Calculated properties

## orthorhombic nickel monosilicide (NiSi) (Pnma, no. 62), osmium-on-silicon substitution
r2SCAN meta-GGA results
remark: not checked against measurements
Os impurity formation energy, referenced to bulk Os and bulk Si: 3.15 eV